First-principles data

We ran r²SCAN on a Ga atom (neighbours O at 1.85, 1.89 and 1.98 Å; nearest metal Ga at 3.14 Å; 2.42 Å from the defect) with the most spin in its sphere at an O vacancy holding one H (charge 0; as H on metal; the missing O was bonded to 3 Ga; nearest metals Ga at 2.2 Å, Ga at 2.4 Å, Ga at 2.6 Å, Ga at 3.1 Å and Ga at 3.3 Å) in amorphous-phase Ga$_2$O$_3$ (remark: not checked against measurements; a learned potential made the glass; this method's Ga and In couplings were 30 to 70% too small in two measured radicals; the isotropic part lacks core polarization; this form is never the stable one in HSE06) and found that its isotropic hyperfine parameter for ⁶⁹Ga is 4530 MHz, its smallest-magnitude principal component of the ⁶⁹Ga HFC tensor is 4445 MHz, its intermediate-magnitude principal value of the ⁶⁹Ga hyperfine tensor is 4446 MHz and its ⁶⁹Ga hyperfine coupling A$_{zz}$ (largest-magnitude principal value) is 4699 MHz.

We ran ωB97M-V//r²SCAN+rVV10 on AlMe2Cl adsorbed on AlN(10-10), with one OH on each top Al and one H on each top N (coverage 1.08 per nm², intact) (remark: not checked against measurements; counts from the monomer, though the vapour can be largely dimers; the surface is metastable, as it has a lower form) and found that its adsorption energy (negative if bound) is -1.77 eV.